Calculated properties

compound	symmetry	system	functional	remark	result
rhombohedral Li7TaO6	R3	(10-10) in-plane biaxial strain of -0.5%	r2SCAN-L	-	hole effective mass (harmonic mean over directions) 1.255 mₑ
tetragonal ScCu5Sb	P4/mmm	-	r2SCAN	-	mass per unit volume 7.334 g/cm3; average nearest-neighbor distance 2.648 Å; length of lattice vector a 3.730 Å; lattice parameter c 7.884 Å; mean first-shell distance at the Cu site 2.684 Å
CdZnTe2	R3m	-1% biaxial strain in the (0001) plane	HSE06@PBE	-	calculated smallest valence-to-conduction band gap at the same k-point 1.598 eV
Fe3SnS2	P63/mmc	-	r2SCAN+rVV10	-	volume 17.9 Å³ per atom
BaSrGeS4	P21/m	-0.8% uniaxial strain along [100]	PBEsol	-	calculated smallest valence-to-conduction band gap at the same k-point 2.357 eV
orthorhombic WMoRuCo5	Amm2	-	r2SCAN	-	length of lattice vector a 4.103 Å; b-axis lattice constant 5.130 Å; lattice parameter c 8.909 Å; mass per unit volume 11.96 g/cm3; average nearest-neighbor distance 2.498 Å
pyrite-type LiO2	-	under 5 GPa pressure	PBEsol	-	density of states N(E) averaged over approximately EF ± 0.4 eV 1.126 states/eV per atom
Al3Ga2N5	I-4m2	-	SevenNet-l3i5 (machine-learned potential)	-	elastic modulus C44 155.5 GPa; VRH Poisson's ratio 0.267; empirical Vickers hardness estimate 15.67 GPa; longitudinal wave speed cL in a polycrystal 8.652 km/s; transverse elastic wave velocity in the polycrystal 4.879 km/s; Debye temperature from elastic wave velocities 725.1 K
tetragonal CoPtPd2	I-4m2	fixed CoPtNi2 cell	r2SCAN	doubtful	density of states N(E) averaged over approximately EF ± 0.2 eV 0.821 states/eV per atom; average Fermi velocity 3.910 10⁵ m/s
monoclinic Ti3Pt2NiSi3	Cc	-	HSE06	-	heat of formation -1.00 eV/atom
trigonal KMgIrCl6	P312	fixed RbMgIrCl6 cell	r2SCAN	doubtful	conduction-band effective mass 5.93 mₑ
Mg4Sn3GeN8	P1	-	TPSS	-	calculated smallest valence-to-conduction band gap at the same k-point 1.465 eV